When the hafnium zirconium oxide HfZrO4 (P2_1/m, #11) ((010) plane strained biaxially by -0.5%) is calculated with HSE06@PBE, the theoretical band gap is 6.23 eV.
We ran PBE on intermetallic Li2PtGa (F-43m, #216) (remark: without LO-TO splitting) and found that its highest zone-center phonon is 414 cm-1.